Relaxed structures from a DFT study of Rh(Me-amd)(CO)2 adsorbed on Rh(111) precovered with 15.9 Zn per nm²

They can include metastable forms and reference structures, such as a clean host or a free molecule. Learned potentials proposed many of the starting structures, and made any amorphous part.

A slab (C6H9N2O2Rh101Zn25), relaxed in rev-vdW-DF2 with the first 50 atoms held:
145
Lattice="13.4753 0 0 -6.7377 11.67 0 0 0 27.5" pbc="T T F"
Rh 0 1.556 6
Rh 2.695 1.556 6
Rh 5.39 1.556 6
Rh 8.085 1.556 6
Rh 10.78 1.556 6
Rh -1.347 3.89 6
Rh 1.348 3.89 6
Rh 4.043 3.89 6
Rh 6.738 3.89 6
Rh 9.433 3.89 6
Rh -2.695 6.224 6
Rh 0 6.224 6
Rh 2.695 6.224 6
Rh 5.39 6.224 6
Rh 8.085 6.224 6
Rh -4.043 8.558 6
Rh -1.347 8.558 6
Rh 1.348 8.558 6
Rh 4.043 8.558 6
Rh 6.738 8.558 6
Rh -5.39 10.892 6
Rh -2.695 10.892 6
Rh 0 10.892 6
Rh 2.695 10.892 6
Rh 5.39 10.892 6
Rh 1.348 0.778 8.2
Rh 4.043 0.778 8.2
Rh 6.738 0.778 8.2
Rh 9.433 0.778 8.2
Rh 12.128 0.778 8.2
Rh 0 3.112 8.2
Rh 2.695 3.112 8.2
Rh 5.39 3.112 8.2
Rh 8.085 3.112 8.2
Rh 10.78 3.112 8.2
Rh -1.347 5.446 8.2
Rh 1.348 5.446 8.2
Rh 4.043 5.446 8.2
Rh 6.738 5.446 8.2
Rh 9.433 5.446 8.2
Rh -2.695 7.78 8.2
Rh 0 7.78 8.2
Rh 2.695 7.78 8.2
Rh 5.39 7.78 8.2
Rh 8.085 7.78 8.2
Rh -4.043 10.114 8.2
Rh -1.347 10.114 8.2
Rh 1.348 10.114 8.2
Rh 4.043 10.114 8.2
Rh 6.738 10.114 8.2
Rh 0.003 0.002 10.37
Rh 2.697 0.001 10.367
Rh -1.343 2.334 10.37
Rh 1.349 2.338 10.38
Rh 4.044 2.333 10.366
Rh 6.74 2.333 10.365
Rh 9.435 2.333 10.364
Rh -2.689 4.665 10.37
Rh 0.007 4.664 10.38
Rh 2.694 4.665 10.375
Rh 5.39 4.666 10.368
Rh 8.088 4.668 10.361
Rh -4.042 7.001 10.363
Rh -1.343 6.998 10.369
Rh 1.35 7 10.366
Rh 4.042 6.999 10.369
Rh 6.742 7.002 10.359
Rh -5.388 9.333 10.363
Rh -2.694 9.334 10.362
Rh 0.002 9.335 10.364
Rh 2.698 9.335 10.365
Rh 5.394 9.335 10.361
Rh -1.345 11.668 10.365
Rh 1.35 11.669 10.366
Rh 4.045 11.669 10.364
Rh -0.006 1.559 12.598
Rh 2.692 1.559 12.586
Rh 5.389 1.557 12.576
Rh 8.081 1.558 12.582
Rh 10.773 1.556 12.574
Rh -1.352 3.89 12.599
Rh 1.344 3.894 12.644
Rh 4.04 3.89 12.585
Rh 6.736 3.893 12.576
Rh 9.424 3.893 12.575
Rh -2.704 6.229 12.573
Rh -0.003 6.227 12.59
Rh 2.689 6.228 12.588
Rh 5.392 6.23 12.57
Rh 8.081 6.227 12.578
Rh -4.047 8.56 12.579
Rh -1.354 8.563 12.576
Rh 1.343 8.564 12.575
Rh 4.041 8.563 12.575
Rh 6.734 8.56 12.578
Rh -5.394 10.889 12.574
Rh -2.698 10.891 12.577
Rh -0.004 10.894 12.581
Rh 2.69 10.894 12.582
Rh 5.385 10.89 12.576
Zn 1.351 0.752 14.704
Zn 4.049 0.765 14.709
Zn 6.735 0.779 14.725
Zn 9.424 0.777 14.727
Zn 12.104 0.76 14.704
Zn 2.718 3.096 14.749
Zn 5.407 3.114 14.711
Zn 8.079 3.115 14.726
Zn 10.748 3.105 14.703
Zn 6.739 5.45 14.723
Zn 9.422 5.45 14.72
Zn -1.374 5.468 14.703
Zn 4.068 5.463 14.685
Zn -2.704 7.786 14.724
Zn -0.015 7.803 14.705
Zn 2.703 7.803 14.707
Zn 5.391 7.785 14.723
Zn 8.081 7.782 14.723
Zn -4.045 10.11 14.724
Zn -1.352 10.117 14.725
Zn 1.343 10.119 14.725
Zn 4.039 10.114 14.726
Zn 6.734 10.11 14.721
Zn -0.026 3.101 14.767
Zn 1.341 5.482 14.761
N 2.521 3.359 17.441
N 1.454 5.284 17.407
Rh 0.421 3.454 17.5
H 3.219 1.401 17.615
H 0.155 6.91 17.566
H 4.496 2.628 17.707
C 2.605 4.667 17.734
H 1.869 7.351 17.669
C -0.034 1.69 17.904
C -1.318 4.018 17.883
C 3.458 2.401 18.005
C 1.128 6.588 17.964
H 4.71 4.816 18.107
H 3.85 6.379 18.06
O -2.35 4.385 18.245
O -0.284 0.624 18.267
C 3.777 5.33 18.373
H 3.4 2.375 19.107
H 1.067 6.555 19.065
H 3.677 5.307 19.473

A slab (C6H9N2O2Rh101Zn25), relaxed in rev-vdW-DF2 with the first 50 atoms held:
145
Lattice="13.4753 0 0 -6.7377 11.67 0 0 0 27.5" pbc="T T F"
Rh 0 1.556 6
Rh 2.695 1.556 6
Rh 5.39 1.556 6
Rh 8.085 1.556 6
Rh 10.78 1.556 6
Rh -1.347 3.89 6
Rh 1.348 3.89 6
Rh 4.043 3.89 6
Rh 6.738 3.89 6
Rh 9.433 3.89 6
Rh -2.695 6.224 6
Rh 0 6.224 6
Rh 2.695 6.224 6
Rh 5.39 6.224 6
Rh 8.085 6.224 6
Rh -4.043 8.558 6
Rh -1.347 8.558 6
Rh 1.348 8.558 6
Rh 4.043 8.558 6
Rh 6.738 8.558 6
Rh -5.39 10.892 6
Rh -2.695 10.892 6
Rh 0 10.892 6
Rh 2.695 10.892 6
Rh 5.39 10.892 6
Rh 1.348 0.778 8.2
Rh 4.043 0.778 8.2
Rh 6.738 0.778 8.2
Rh 9.433 0.778 8.2
Rh 12.128 0.778 8.2
Rh 0 3.112 8.2
Rh 2.695 3.112 8.2
Rh 5.39 3.112 8.2
Rh 8.085 3.112 8.2
Rh 10.78 3.112 8.2
Rh -1.347 5.446 8.2
Rh 1.348 5.446 8.2
Rh 4.043 5.446 8.2
Rh 6.738 5.446 8.2
Rh 9.433 5.446 8.2
Rh -2.695 7.78 8.2
Rh 0 7.78 8.2
Rh 2.695 7.78 8.2
Rh 5.39 7.78 8.2
Rh 8.085 7.78 8.2
Rh -4.043 10.114 8.2
Rh -1.347 10.114 8.2
Rh 1.348 10.114 8.2
Rh 4.043 10.114 8.2
Rh 6.738 10.114 8.2
Rh 2.697 -0.001 10.36
Rh 8.085 0 10.386
Rh 10.779 -0.001 10.373
Rh 1.351 2.334 10.354
Rh 4.054 2.327 10.375
Rh 6.745 2.329 10.379
Rh 9.429 2.327 10.382
Rh 12.128 2.331 10.366
Rh -2.69 4.667 10.359
Rh 0.004 4.665 10.358
Rh 2.697 4.667 10.355
Rh 5.392 4.666 10.361
Rh 8.087 4.666 10.363
Rh -4.041 7.001 10.364
Rh -1.345 6.999 10.359
Rh 1.35 7.004 10.365
Rh 4.045 7.007 10.37
Rh 6.739 7.001 10.364
Rh -5.389 9.335 10.365
Rh -2.692 9.335 10.362
Rh 0.003 9.342 10.38
Rh 2.696 9.339 10.374
Rh 5.39 9.336 10.371
Rh -1.339 11.666 10.379
Rh 6.734 11.665 10.373
Rh 0.006 1.564 12.566
Rh 2.687 1.559 12.569
Rh 5.39 1.556 12.612
Rh 8.078 1.554 12.645
Rh 10.786 1.564 12.593
Rh -1.346 3.897 12.572
Rh 1.346 3.891 12.573
Rh 4.035 3.895 12.569
Rh 6.733 3.898 12.569
Rh 9.436 3.902 12.563
Rh -2.699 6.226 12.578
Rh -0.005 6.219 12.569
Rh 2.69 6.216 12.565
Rh 5.386 6.225 12.575
Rh 8.081 6.228 12.58
Rh -4.049 8.56 12.58
Rh -1.358 8.55 12.563
Rh 1.343 8.552 12.586
Rh 4.035 8.562 12.602
Rh 6.734 8.561 12.576
Rh -5.393 10.895 12.579
Rh -2.707 10.892 12.567
Rh -0.005 10.898 12.646
Rh 2.69 10.897 12.588
Rh 5.384 10.897 12.601
Zn 1.353 0.782 14.724
Zn 4.009 0.778 14.699
Zn 9.505 0.825 14.732
Zn 12.19 0.81 14.706
Zn 0.009 3.124 14.722
Zn 2.694 3.112 14.72
Zn 5.369 3.139 14.693
Zn 8.101 3.175 14.675
Zn 10.798 3.152 14.711
Zn -1.349 5.448 14.723
Zn 1.342 5.432 14.721
Zn 4.039 5.443 14.721
Zn 6.73 5.457 14.724
Zn 9.432 5.465 14.725
Zn -0.024 7.746 14.697
Zn 2.686 7.72 14.702
Zn -2.711 7.771 14.727
Zn 5.394 7.773 14.709
Zn 8.077 7.785 14.725
Zn 1.347 10.042 14.725
Zn -4.06 10.112 14.727
Zn -1.408 10.068 14.68
Zn 4.026 10.128 14.741
Zn 6.738 10.115 14.72
Zn 6.727 0.765 14.829
N 7.112 0.608 16.968
Rh 2.284 11.174 16.958
H 7.654 2.631 17.187
C 3.639 9.935 17.284
H 5.954 2.303 17.579
N 0.454 10.16 17.629
C -0.286 11.228 17.614
H 4.512 0.481 17.711
C 6.979 1.901 17.658
H 0.647 8.088 17.73
O 4.354 9.206 17.838
C 9.923 0.832 17.994
H -0.997 8.674 18.091
C 0.075 8.893 18.215
H -2.19 10.445 18.223
C -1.633 11.391 18.241
O 10.562 1.634 18.526
H 7.253 1.815 18.724
H 5.203 0.035 19.294
H 0.317 8.885 19.291

A slab (C6H9N2O2Rh101Zn25), relaxed in rev-vdW-DF2 with the first 50 atoms held:
145
Lattice="13.4753 0 0 -6.7377 11.67 0 0 0 27.5" pbc="T T F"
Rh 0 1.556 6
Rh 2.695 1.556 6
Rh 5.39 1.556 6
Rh 8.085 1.556 6
Rh 10.78 1.556 6
Rh -1.347 3.89 6
Rh 1.348 3.89 6
Rh 4.043 3.89 6
Rh 6.738 3.89 6
Rh 9.433 3.89 6
Rh -2.695 6.224 6
Rh 0 6.224 6
Rh 2.695 6.224 6
Rh 5.39 6.224 6
Rh 8.085 6.224 6
Rh -4.043 8.558 6
Rh -1.347 8.558 6
Rh 1.348 8.558 6
Rh 4.043 8.558 6
Rh 6.738 8.558 6
Rh -5.39 10.892 6
Rh -2.695 10.892 6
Rh 0 10.892 6
Rh 2.695 10.892 6
Rh 5.39 10.892 6
Rh 1.348 0.778 8.2
Rh 4.043 0.778 8.2
Rh 6.738 0.778 8.2
Rh 9.433 0.778 8.2
Rh 12.128 0.778 8.2
Rh 0 3.112 8.2
Rh 2.695 3.112 8.2
Rh 5.39 3.112 8.2
Rh 8.085 3.112 8.2
Rh 10.78 3.112 8.2
Rh -1.347 5.446 8.2
Rh 1.348 5.446 8.2
Rh 4.043 5.446 8.2
Rh 6.738 5.446 8.2
Rh 9.433 5.446 8.2
Rh -2.695 7.78 8.2
Rh 0 7.78 8.2
Rh 2.695 7.78 8.2
Rh 5.39 7.78 8.2
Rh 8.085 7.78 8.2
Rh -4.043 10.114 8.2
Rh -1.347 10.114 8.2
Rh 1.348 10.114 8.2
Rh 4.043 10.114 8.2
Rh 6.738 10.114 8.2
Rh -1.345 2.333 10.366
Rh 1.35 2.331 10.362
Rh 4.045 2.335 10.367
Rh 6.74 2.331 10.363
Rh 9.435 2.333 10.365
Rh -2.693 4.666 10.366
Rh 0.003 4.667 10.363
Rh 2.699 4.672 10.375
Rh 5.392 4.67 10.373
Rh 8.088 4.668 10.364
Rh -4.04 7.001 10.364
Rh -1.346 7.001 10.362
Rh 1.356 6.999 10.375
Rh 4.046 7.001 10.378
Rh 6.736 7 10.375
Rh -2.693 9.336 10.36
Rh 0.004 9.334 10.366
Rh 2.701 9.332 10.372
Rh 5.39 9.332 10.374
Rh 8.085 9.333 10.368
Rh -6.735 11.668 10.364
Rh -4.039 11.668 10.361
Rh -1.346 11.668 10.361
Rh 1.349 11.669 10.363
Rh 4.046 11.668 10.364
Rh -0.004 1.558 12.581
Rh 2.691 1.554 12.574
Rh 5.387 1.555 12.575
Rh 8.082 1.558 12.581
Rh 10.776 1.559 12.582
Rh -1.352 3.892 12.582
Rh 1.34 3.886 12.569
Rh 4.039 3.89 12.589
Rh 6.738 3.887 12.57
Rh 9.43 3.891 12.582
Rh -2.699 6.226 12.581
Rh -0.01 6.226 12.568
Rh 2.694 6.228 12.624
Rh 5.384 6.226 12.615
Rh 8.085 6.225 12.577
Rh -4.042 8.562 12.573
Rh -1.354 8.561 12.574
Rh 1.341 8.562 12.586
Rh 4.038 8.559 12.611
Rh 6.733 8.56 12.596
Rh -5.39 10.897 12.574
Rh -2.698 10.894 12.578
Rh -0.005 10.896 12.576
Rh 2.689 10.899 12.57
Rh 5.387 10.897 12.579
Zn 1.347 0.78 14.725
Zn 4.04 0.778 14.721
Zn 6.733 0.779 14.725
Zn 9.428 0.786 14.726
Zn 12.126 0.786 14.725
Zn -0.008 3.107 14.727
Zn 2.678 3.095 14.705
Zn 5.399 3.098 14.704
Zn 8.087 3.108 14.726
Zn 10.777 3.114 14.725
Zn -1.359 5.447 14.727
Zn 1.305 5.427 14.686
Zn 6.761 5.426 14.703
Zn 9.436 5.446 14.725
Zn -2.697 7.785 14.725
Zn -0.026 7.78 14.704
Zn 8.108 7.786 14.702
Zn -4.041 10.118 14.723
Zn -1.352 10.117 14.721
Zn 1.337 10.134 14.706
Zn 4.032 10.147 14.705
Zn 6.752 10.136 14.704
Zn 4.039 5.42 14.764
Zn 2.666 7.8 14.753
Zn 5.405 7.794 14.761
N 3.874 5.634 17.393
N 2.723 7.51 17.428
Rh 4.826 7.51 17.472
H 5.241 4.066 17.56
H 1.945 9.438 17.597
H 3.548 3.555 17.68
C 2.699 6.202 17.727
H 0.719 8.16 17.687
C 6.584 7.027 17.873
C 5.198 9.294 17.882
H 1.51 4.448 18.029
C 4.259 4.35 17.961
C 1.745 8.43 17.987
H 0.61 5.984 18.164
O 7.629 6.711 18.245
O 5.396 10.367 18.256
C 1.565 5.488 18.38
H 4.325 4.397 19.062
H 1.801 8.46 19.089
H 1.704 5.47 19.475

A slab (C6H9N2O2Rh101Zn25), relaxed in rev-vdW-DF2 with the first 50 atoms held:
145
Lattice="13.4753 0 0 -6.7377 11.67 0 0 0 27.5" pbc="T T F"
Rh 0 1.556 6
Rh 2.695 1.556 6
Rh 5.39 1.556 6
Rh 8.085 1.556 6
Rh 10.78 1.556 6
Rh -1.347 3.89 6
Rh 1.348 3.89 6
Rh 4.043 3.89 6
Rh 6.738 3.89 6
Rh 9.433 3.89 6
Rh -2.695 6.224 6
Rh 0 6.224 6
Rh 2.695 6.224 6
Rh 5.39 6.224 6
Rh 8.085 6.224 6
Rh -4.043 8.558 6
Rh -1.347 8.558 6
Rh 1.348 8.558 6
Rh 4.043 8.558 6
Rh 6.738 8.558 6
Rh -5.39 10.892 6
Rh -2.695 10.892 6
Rh 0 10.892 6
Rh 2.695 10.892 6
Rh 5.39 10.892 6
Rh 1.348 0.778 8.2
Rh 4.043 0.778 8.2
Rh 6.738 0.778 8.2
Rh 9.433 0.778 8.2
Rh 12.128 0.778 8.2
Rh 0 3.112 8.2
Rh 2.695 3.112 8.2
Rh 5.39 3.112 8.2
Rh 8.085 3.112 8.2
Rh 10.78 3.112 8.2
Rh -1.347 5.446 8.2
Rh 1.348 5.446 8.2
Rh 4.043 5.446 8.2
Rh 6.738 5.446 8.2
Rh 9.433 5.446 8.2
Rh -2.695 7.78 8.2
Rh 0 7.78 8.2
Rh 2.695 7.78 8.2
Rh 5.39 7.78 8.2
Rh 8.085 7.78 8.2
Rh -4.043 10.114 8.2
Rh -1.347 10.114 8.2
Rh 1.348 10.114 8.2
Rh 4.043 10.114 8.2
Rh 6.738 10.114 8.2
Rh 0.002 -0.001 10.365
Rh 5.393 0.005 10.371
Rh 8.087 0.009 10.377
Rh -1.346 2.333 10.363
Rh 1.35 2.332 10.362
Rh 4.047 2.335 10.37
Rh 6.74 2.337 10.38
Rh 9.431 2.335 10.375
Rh 0.004 4.668 10.359
Rh 2.699 4.666 10.363
Rh 5.399 4.664 10.394
Rh 8.084 4.665 10.381
Rh 10.774 4.662 10.377
Rh -1.343 7.002 10.357
Rh 1.357 6.997 10.37
Rh 4.048 7 10.366
Rh 6.737 6.999 10.37
Rh 9.429 6.997 10.371
Rh -5.387 9.335 10.364
Rh -2.691 9.334 10.358
Rh 0.003 9.332 10.357
Rh 2.696 9.333 10.357
Rh 5.394 9.335 10.362
Rh -4.04 11.668 10.363
Rh 4.044 11.669 10.362
Rh -0.005 1.558 12.581
Rh 2.686 1.553 12.568
Rh 5.382 1.556 12.592
Rh 8.079 1.565 12.622
Rh 10.779 1.556 12.569
Rh -1.346 3.894 12.57
Rh 1.34 3.892 12.569
Rh 4.032 3.891 12.595
Rh 6.735 3.893 12.644
Rh 9.421 3.89 12.627
Rh -2.689 6.233 12.564
Rh -0.004 6.227 12.574
Rh 2.692 6.225 12.583
Rh 5.385 6.234 12.604
Rh 8.079 6.232 12.59
Rh -4.042 8.565 12.576
Rh -1.349 8.559 12.575
Rh 1.344 8.56 12.576
Rh 4.035 8.566 12.566
Rh 6.736 8.567 12.572
Rh -5.394 10.894 12.579
Rh -2.7 10.888 12.573
Rh -0.005 10.882 12.564
Rh 2.692 10.889 12.57
Rh 5.386 10.896 12.582
Zn 6.719 0.713 14.683
Zn 9.454 0.748 14.698
Zn 1.335 0.772 14.726
Zn 4.015 0.751 14.704
Zn 12.128 0.777 14.728
Zn -0.002 3.117 14.726
Zn 2.649 3.085 14.695
Zn 5.34 3.081 14.733
Zn 10.822 3.103 14.692
Zn 1.341 5.447 14.709
Zn 4.059 5.44 14.724
Zn -1.341 5.451 14.717
Zn 6.738 5.526 14.744
Zn 9.467 5.502 14.676
Zn -2.683 7.792 14.723
Zn 0.004 7.778 14.721
Zn 2.696 7.781 14.717
Zn 5.375 7.846 14.698
Zn 8.098 7.821 14.716
Zn -4.043 10.117 14.725
Zn -1.352 10.1 14.723
Zn 1.346 10.103 14.72
Zn 4.034 10.119 14.726
Zn 6.737 10.13 14.727
Zn 8.094 3.098 14.832
N 7.856 3.312 16.99
Rh 5.951 4.389 17.004
H 9.33 4.801 17.198
C 4.195 4.912 17.341
C 7.294 2.202 17.628
H 9.913 3.165 17.565
H 9.072 0.998 17.688
H 4.127 1.384 17.703
N 5.998 2.301 17.652
C 9.049 3.845 17.664
O 3.19 5.144 17.874
C 6.635 5.873 17.985
H 5.471 0.298 18.142
H 7.593 0.156 18.21
C 8.124 1.117 18.232
C 5.094 1.329 18.226
O 6.999 6.843 18.497
H 8.853 4.028 18.735
H 8.359 1.35 19.285
H 4.917 1.558 19.29
